Relaxed structures from a DFT study of a Si vacancy near the interface of nitrided SiO2 on the polar faces of 4H-SiC

They can include metastable forms and reference structures, such as a clean host or a free molecule. Learned potentials proposed many of the starting structures, and made any amorphous part.

A periodic cell (C166H6N26O124Si243, charge +2), relaxed in HSE06:
565
Lattice="10.6704 11.089 0 -11.524 11.089 0 -0.4669 -0.38 26.8402" pbc="T T T"
C -3.534 11.788 0.562
C 7.562 11.791 0.552
C 3.287 7.292 0.702
C 0.204 7.945 0.693
C -9.491 13.151 0.73
C 1.604 13.152 0.733
C 2.862 18.38 0.704
C -0.222 19.032 0.659
C -0.967 2.94 0.818
C -4.761 6.517 0.766
C -1.393 14.029 0.82
C -5.188 17.603 0.764
C 1.216 5.06 0.885
N -2.724 8.786 0.916
N 8.367 8.786 0.88
N -5.691 9.567 0.897
N 5.408 9.568 0.896
N -0.551 10.971 0.925
N 10.546 10.977 0.888
C 0.787 16.15 0.887
N -1.852 5.821 1.038
N -8.647 10.249 0.962
N 2.453 10.252 0.971
N -6.516 12.465 0.953
N 4.581 12.467 0.951
N -4.427 14.696 0.999
N 6.668 14.696 0.997
N -7.327 15.371 1.006
N 3.767 15.374 1
N -2.277 16.914 1.03
Si 7.103 10.01 1.249
Si -1.479 20.378 1.236
Si -6.071 7.856 1.301
Si 5.024 7.853 1.294
Si 1.991 8.551 1.346
Si -1.051 9.288 1.313
Si -3.992 10.008 1.274
Si -1.794 12.223 1.325
Si 9.303 12.225 1.303
Si 1.564 19.641 1.329
Si 0.767 3.333 1.436
Si -2.322 4.135 1.45
Si 2.946 5.518 1.442
Si -3.053 7.076 1.422
Si -6.954 10.759 1.38
Si 4.139 10.761 1.384
Si -9.945 11.414 1.353
Si 1.151 11.416 1.378
Si -4.838 12.988 1.367
Si 6.255 12.992 1.363
Si -7.762 13.676 1.383
Si 3.332 13.679 1.381
Si 0.338 14.422 1.441
Si -2.748 15.221 1.446
Si 2.521 16.606 1.438
Si -3.478 18.166 1.401
Si -0.162 6.25 1.482
Si -5.68 15.865 1.456
Si 5.415 15.868 1.452
Si -0.59 17.341 1.466
C -1.397 20.326 3.139
C -6.113 7.776 3.218
C 4.994 7.773 3.21
C 1.992 8.499 3.244
C -0.973 9.24 3.226
C -3.971 10.03 3.203
C 7.139 10.026 3.197
C -1.84 12.225 3.231
C 9.263 12.213 3.223
C 1.556 19.588 3.242
C 0.747 3.333 3.304
C -2.265 4.079 3.319
C 2.882 5.565 3.31
C -0.122 6.288 3.334
C -3.124 7.055 3.298
C -6.96 10.732 3.267
C 4.15 10.733 3.271
C -9.953 11.462 3.262
C 1.154 11.472 3.269
C -4.813 12.945 3.26
C 6.288 12.941 3.256
C -7.813 13.676 3.281
C 3.289 13.681 3.276
C 0.317 14.431 3.311
C -2.692 15.181 3.315
C -5.663 15.921 3.324
C 5.429 15.916 3.319
C 2.455 16.655 3.308
C -0.55 17.388 3.332
C -3.54 18.155 3.293
Si 8.859 10.469 3.785
Si -1.828 18.655 3.848
Si 0.268 20.822 3.815
Si 0.301 1.611 3.883
Si 2.454 3.831 3.921
Si -0.55 4.562 3.93
Si -3.54 5.324 3.933
Si 4.582 6.064 3.914
Si 1.588 6.789 3.918
Si -1.412 7.54 3.916
Si -4.405 8.299 3.872
Si 6.692 8.298 3.859
Si -7.397 9.009 3.872
Si 3.708 9.006 3.872
Si 0.72 9.742 3.884
Si -2.261 10.488 3.857
Si -5.25 11.229 3.89
Si 5.86 11.228 3.886
Si -8.242 11.953 3.9
Si 2.865 11.959 3.904
Si -0.127 12.699 3.896
Si -3.116 13.444 3.901
Si 7.983 13.431 3.896
Si -6.095 14.178 3.91
Si 5.003 14.176 3.908
Si 2.028 14.918 3.922
Si -0.98 15.659 3.929
Si -3.961 16.423 3.929
Si 4.157 17.152 3.915
Si 1.168 17.873 3.908
C 0.302 1.616 5.775
C 2.446 3.834 5.803
C -0.548 4.566 5.808
C -3.535 5.305 5.812
C 4.581 6.066 5.8
C 1.585 6.793 5.806
C -1.418 7.54 5.801
C -4.425 8.282 5.78
C 6.686 8.281 5.767
C -7.452 9.012 5.783
C 3.713 9.003 5.779
C 0.724 9.744 5.78
C 9.024 10.302 5.772
C -2.268 10.486 5.762
C -5.264 11.227 5.792
C 5.909 11.203 5.789
C -8.281 11.928 5.797
C 2.884 11.958 5.797
C -0.126 12.716 5.787
C 8.012 13.38 5.792
C -3.112 13.455 5.794
C -6.094 14.185 5.799
C 5.018 14.171 5.797
C 2.025 14.925 5.805
C -0.984 15.721 5.811
C -3.934 16.462 5.812
C 4.152 17.149 5.801
C 1.167 17.874 5.798
C -1.774 18.883 5.813
C 0.045 20.756 5.794
C -1.409 20.344 5.933
Si 0.738 3.343 6.408
Si -2.254 4.059 6.406
Si 2.874 5.566 6.416
Si -0.133 6.307 6.411
Si -3.127 7.044 6.421
Si -6.132 7.786 6.42
Si 4.987 7.783 6.418
Si 2.005 8.518 6.424
Si -0.984 9.262 6.414
Si -3.976 9.999 6.41
Si 7.188 9.952 6.396
Si -6.975 10.726 6.418
Si 4.167 10.719 6.413
Si -10.013 11.435 6.388
Si 1.161 11.467 6.4
Si 9.314 12.14 6.384
Si -1.834 12.205 6.397
Si 6.296 12.934 6.42
Si -4.819 12.95 6.421
Si -7.811 13.68 6.412
Si 3.309 13.686 6.414
Si 0.307 14.451 6.41
Si -2.687 15.191 6.411
Si -5.663 15.929 6.422
Si 5.429 15.906 6.425
Si 2.456 16.646 6.417
Si -0.542 17.469 6.401
Si -3.525 18.21 6.407
Si 1.504 19.589 6.415
C 0.735 3.325 8.288
C -2.267 4.067 8.276
C -5.252 4.819 8.311
C 2.879 5.562 8.293
C -0.135 6.306 8.286
C -3.123 7.04 8.311
C -6.126 7.784 8.31
C 5.002 7.78 8.308
C 2.009 8.514 8.32
C -0.979 9.262 8.305
C -3.975 9.994 8.302
C 7.183 9.988 8.294
C -6.968 10.726 8.312
C 4.161 10.725 8.308
C -9.971 11.409 8.273
C 1.163 11.46 8.278
C 9.273 12.133 8.268
C -1.833 12.197 8.274
C 6.287 12.944 8.307
C -4.819 12.953 8.308
C -7.798 13.682 8.287
C 3.309 13.695 8.29
C 0.302 14.447 8.289
C -2.696 15.189 8.281
C -5.665 15.919 8.308
C 2.444 16.659 8.294
C -0.584 17.453 8.281
C -3.501 18.167 8.304
C 1.526 19.621 8.317
Si -0.997 2.825 8.865
Si -3.967 3.59 8.937
Si 1.163 5.097 8.889
Si -1.83 5.798 8.93
Si -4.833 6.546 8.944
Si 6.274 6.555 8.946
Si -2.686 8.771 8.938
Si -5.679 9.497 8.949
Si 5.43 9.488 8.949
Si -0.541 10.985 8.934
Si -3.536 11.717 8.935
Si 7.559 11.719 8.942
Si -6.526 12.453 8.941
Si 4.574 12.457 8.94
Si -9.498 13.162 8.886
Si 1.609 13.175 8.885
Si -1.433 13.929 8.866
Si -4.391 14.681 8.938
Si -7.38 15.417 8.946
Si 0.736 16.2 8.891
Si -2.257 16.892 8.94
Si -7.822 7.278 8.961
Si 3.287 7.28 8.957
Si 0.291 8.022 8.95
Si 8.394 8.766 9.011
Si -8.665 10.237 8.964
Si 2.436 10.237 8.952
Si -11.632 11.001 9.008
Si 3.717 15.417 8.951
Si -0.122 19.1 9.029
C -1.013 2.825 10.708
C 1.166 5.105 10.745
C -9.481 13.147 10.741
C 1.618 13.161 10.741
C -1.44 13.926 10.71
C 0.731 16.207 10.746
C -3.961 3.598 10.826
C -1.826 5.797 10.827
C -4.827 6.546 10.835
C -2.683 8.779 10.827
C -5.685 9.484 10.844
C 5.423 9.485 10.842
C -0.534 10.993 10.834
C -3.535 11.722 10.827
C 7.562 11.722 10.831
C -6.531 12.454 10.831
C 4.566 12.457 10.83
C -4.385 14.687 10.827
C -7.376 15.417 10.85
C -2.252 16.891 10.834
C -5.241 17.637 10.834
C -7.826 7.276 10.86
C 3.283 7.27 10.858
C 0.28 8.016 10.854
C -8.676 10.23 10.867
C 2.427 10.231 10.858
C -11.634 10.985 10.868
C 3.716 15.422 10.854
C -0.154 19.112 10.891
C -3.101 19.871 10.861
Si 0.732 3.334 11.14
Si 0.303 14.424 11.14
Si -2.234 4.064 11.436
Si -3.108 7.048 11.431
Si -1.814 12.231 11.434
Si -4.822 12.961 11.44
Si 6.267 12.968 11.443
Si -2.659 15.147 11.441
Si -1.4 1.151 11.453
Si -5.234 4.825 11.479
Si 2.844 5.541 11.489
Si -0.122 6.276 11.487
Si -6.111 7.754 11.494
Si 4.986 7.751 11.495
Si -9.102 8.502 11.505
Si 1.984 8.496 11.483
Si -0.979 9.281 11.472
Si -3.976 10 11.453
Si 7.111 10.012 11.471
Si -6.951 10.728 11.466
Si 4.139 10.73 11.46
Si -9.921 11.486 11.524
Si 1.163 11.486 11.499
Si -7.817 13.689 11.46
Si 3.275 13.693 11.461
Si -5.658 15.908 11.479
Si 2.415 16.632 11.494
Si -0.554 17.353 11.511
Si -3.534 18.124 11.452
Si -1.406 20.372 11.523
C 0.732 3.326 12.861
C 0.306 14.423 12.861
C -1.372 1.172 13.339
C -2.194 4.05 13.348
C -3.099 7.06 13.291
C -3.989 10.011 13.334
C 7.108 10.013 13.345
C -6.961 10.713 13.35
C 4.137 10.713 13.345
C -1.796 12.262 13.328
C -4.841 12.976 13.304
C 6.255 12.976 13.306
C -3.525 18.15 13.305
C -5.192 4.833 13.388
C 2.823 5.503 13.42
C -0.129 6.252 13.434
C -6.131 7.722 13.41
C 4.968 7.722 13.409
C -9.132 8.487 13.376
C 1.966 8.485 13.362
C -0.986 9.315 13.377
C -7.838 13.703 13.363
C 3.259 13.704 13.364
C -2.621 15.139 13.353
C -5.618 15.923 13.387
C 2.395 16.593 13.424
C -0.557 17.341 13.448
C -1.414 20.406 13.405
C -9.932 11.507 13.495
C 1.165 11.507 13.481
Si 0.358 1.845 13.895
Si -2.696 2.363 13.927
Si 2.21 3.738 13.877
Si -0.374 4.386 13.891
Si -3.432 5.335 13.918
Si -7.411 8.984 13.933
Si 3.679 8.984 13.923
Si -2.295 10.555 13.94
Si -5.267 11.253 13.944
Si 5.822 11.257 13.949
Si -0.069 12.929 13.883
Si -3.118 13.445 13.922
Si 1.782 14.825 13.879
Si -0.801 15.467 13.9
Si -3.86 16.418 13.926
Si -1.42 7.586 13.952
Si -4.397 8.265 13.963
Si 6.694 8.265 13.973
Si 8.796 10.56 13.959
Si -8.185 11.982 14.006
Si 2.906 11.98 13.999
Si -6.102 14.218 13.989
Si 4.991 14.221 13.99
Si -1.848 18.671 13.972
Si -6.546 5.962 14.054
Si 4.549 5.96 14.053
Si 1.565 6.735 14.08
Si -10.376 9.745 14.084
Si 0.717 9.744 14.062
Si 1.14 17.821 14.09
C 0.735 3.303 15.175
C 0.308 14.385 15.175
H -4.387 8.259 15.442
O -3.131 5.459 15.525
H 6.709 8.262 15.451
O 3.482 8.942 15.541
O -3.558 16.546 15.533
O -2.712 2.196 15.561
O -7.614 8.942 15.55
O -2.55 10.743 15.57
O 8.541 10.748 15.584
O -7.88 12.065 15.624
O 3.211 12.063 15.618
O -3.134 13.28 15.557
O 4.548 5.673 15.688
N -1.592 7.784 15.66
N -5.223 11.507 15.681
N 5.868 11.51 15.684
N -6.15 14.199 15.745
N 4.942 14.198 15.746
O 4.119 16.763 15.689
N -2.02 18.869 15.675
N 0.736 9.429 15.801
N 0.311 20.515 15.818
N 1.633 6.799 15.853
N 1.206 17.886 15.861
Si -3.602 11.847 16.19
Si 7.485 11.855 16.196
H 0.72 3.276 16.262
Si -8.965 8.437 16.295
Si 2.128 8.441 16.284
Si -6.464 12.562 16.29
Si 4.621 12.563 16.29
H 0.293 14.353 16.262
Si -2.103 6.327 16.425
Si -2.53 17.409 16.437
O -0.731 5.451 16.681
Si -0.617 8.783 16.69
Si -6.51 15.588 16.735
Si 4.586 15.589 16.735
O -1.157 16.535 16.687
Si -1.043 19.866 16.706
Si 0.612 6.262 17.174
Si 0.187 17.345 17.18
O -4.968 5.183 17.698
O -2.87 6.773 17.742
O 0.031 7.689 17.708
O -5.396 16.272 17.701
O -0.394 18.771 17.72
O -8.51 8.429 17.818
O 2.583 8.439 17.808
O -1.307 9.707 17.819
O -3.613 11.959 17.765
O 7.476 11.968 17.77
O -7.596 15.02 17.836
O 3.5 15.024 17.838
O -3.295 17.856 17.753
O -1.739 20.789 17.829
O -6.615 12.613 17.902
O 4.469 12.612 17.902
Si -4.214 6.35 18.521
Si -4.642 17.435 18.528
O 1.155 5.662 18.6
O 0.732 16.744 18.604
O -5.13 7.673 18.694
O 5.97 7.672 18.701
O 0.285 0.661 18.83
O -0.152 11.757 18.837
Si -7.524 13.676 18.755
Si 3.566 13.68 18.756
O -9.003 13.072 18.955
O 2.084 13.081 18.958
Si -1.081 10.478 19.218
Si -1.506 21.571 19.222
Si 2.463 8.862 19.347
O -5.074 10.337 19.308
O 6.031 10.336 19.311
Si -3.903 11.463 19.267
Si 7.193 11.47 19.272
Si -8.63 8.854 19.358
O -9.028 10.418 19.377
O 2.065 10.426 19.368
Si -9.797 11.831 19.569
Si 1.293 11.836 19.57
Si -5.561 8.837 19.736
Si 5.534 8.839 19.738
O -2.529 10.82 19.769
O 8.575 10.842 19.772
O -3.648 5.804 19.923
O -4.076 16.886 19.928
Si 0.684 6.379 20.022
O -7.15 8.77 19.982
O 3.944 8.778 19.972
Si 0.26 17.46 20.025
O -0.95 6.205 20.12
O 1.427 7.841 20.074
O -4.105 12.805 20.138
O 6.983 12.811 20.14
O -1.374 17.288 20.126
O 1.001 18.923 20.082
O -6.904 13.878 20.223
O 4.189 13.879 20.223
O -0.375 9.829 20.564
O -0.803 20.919 20.567
Si -2.287 5.507 20.747
Si -2.713 16.59 20.75
O -2.172 3.88 20.854
O -2.594 14.964 20.856
O -4.878 8.463 21.142
O 6.208 8.464 21.148
O -10.097 11.964 21.168
O 1 11.963 21.17
Si -3.182 2.703 21.335
Si -3.605 13.785 21.335
O 1.197 5.673 21.393
O 0.78 16.747 21.389
Si -6.394 13.699 21.742
Si 4.7 13.699 21.741
Si -10.884 10.694 21.831
Si 0.213 10.691 21.83
O -4.975 14.466 21.888
O 6.117 14.469 21.891
O -2.528 6.111 22.218
O -3.478 10.412 22.166
O 7.622 10.411 22.161
O -6.086 12.164 22.174
O 5.01 12.162 22.169
O -2.957 17.197 22.219
O -2.46 1.835 22.499
Si -4.48 9.204 22.501
Si 6.617 9.206 22.504
O -2.884 12.921 22.503
O -0.564 0.072 22.776
O -9.837 9.93 22.805
O 1.261 9.927 22.805
O -0.991 11.155 22.776
O -7.525 14.213 22.759
O 3.569 14.206 22.761
Si 1.3 5.78 22.995
Si -2.548 11.418 23.004
Si 8.548 11.421 22.998
Si 0.874 16.858 22.991
O -5.763 9.814 23.263
O 5.341 9.819 23.274
O -3.755 8.147 23.437
O 7.346 8.149 23.436
O 1.842 4.368 23.529
Si -3.362 6.598 23.488
O 2.351 6.913 23.461
Si -6.233 11.323 23.546
Si 4.861 11.328 23.545
O 1.418 15.452 23.535
Si -3.791 17.687 23.487
O 1.909 18.002 23.463
O -4.694 5.699 23.69
O -5.124 16.792 23.689
O -0.521 17.184 23.731
O -0.082 6.115 23.753
O -7.79 11.3 23.894
O 3.305 11.3 23.891
Si 3.192 3.666 24.033
Si 2.767 14.75 24.038
Si -9.06 10.361 24.164
Si 2.036 10.36 24.164
O -2.896 11.105 24.573
O 8.195 11.11 24.567
O -6.516 7.316 24.696
O 4.586 7.32 24.715
O 4.195 4.686 24.788
Si -5.804 5.864 24.837
Si 5.293 5.865 24.84
O -2.451 6.533 24.803
Si -8.11 7.523 24.796
Si 2.989 7.524 24.8
O -5.379 11.951 24.795
O 5.714 11.965 24.791
O 3.772 15.771 24.788
O -2.878 17.62 24.802
O -8.547 9.052 24.936
O 2.552 9.053 24.937
Si -0.966 6.053 25.102
O -10.005 11.23 25.141
O 1.092 11.228 25.143
O -8.873 13.637 25.075
O 2.225 13.634 25.081
Si -1.394 17.126 25.085
O -0.045 2.171 25.235
O -0.472 13.255 25.235
O -2.819 2.37 25.369
O -3.248 13.451 25.374
O -1.113 4.477 25.496
Si -3.917 11.95 25.517
Si 7.178 11.961 25.507
O -1.545 15.557 25.492
Si 1.434 1.663 25.684
Si 1.007 12.748 25.689
Si -1.358 2.918 25.835
Si -1.786 13.997 25.837
O 2.534 6.715 26.144
O -0.298 7.141 26.144
O 2.114 17.805 26.145
O -0.704 18.21 26.119
O -4.991 5.875 26.229
O -5.413 16.953 26.23
H 0.788 4.688 26.636
H 0.356 15.776 26.637
